Q: What does r2SCAN+rVV10 give for the band of the antisymmetric deformation of CH3 bonded to C (12 modes per cell) at the reacting site after the step O-H* + Mo(NtBu)2(NMe2)2 → O-Mo(NtBu)2(NMe2)* + HNMe2 on α-cristobalite SiO2(101) with 4.9 single silanols per nm² (1.6 nm² cell) (remark: such values missed their lab check in r2SCAN+rVV10; the product may have lower forms)?
A: The harmonic wavenumber of the lowest mode in the band is 1454 1/cm and the harmonic vibrational frequency of the band's highest mode is 1503 1/cm.

Task: estimate the r2SCAN+rVV10 result for the band of the bend of SiH bonded to Ge and two Si (2 modes per cell) at the reacting site after the step Si2H6(g) → Si2H5* + H* (at two bonded surface atoms (bare Ge and bare Ge)) on (110)-oriented silicon with hydrogen surface termination outside the reaction site (A_cell = 1.3 nm²) (remark: the product may have lower forms).
Answer: harmonic wavenumber of the lowest mode in the band 627 1/cm and harmonic vibrational frequency of the band's highest mode 632 1/cm

Task: estimate the r2SCAN+rVV10 result for the band of the antisymmetric deformation of CH3 bonded to N (4 modes per cell) at the reacting site after the step N-H* + SiMe2(NMe2)2 → N-SiMe2(NMe2)* + HNMe2 on β-Si3N4(0001) with 6.0 NH2 and 6.0 NH per nm² (1.5 nm² cell) (remark: such values missed their lab check in r2SCAN+rVV10; the product may have lower forms).
Answer: harmonic wavenumber of the lowest mode in the band 1462 1/cm, harmonic vibrational frequency of the band's highest mode 1507 1/cm, harmonic wavenumber ν̃ probed by a surface-normal electric field 1503 1/cm and harmonic vibrational wavenumber for polarisation in the surface plane 1478 1/cm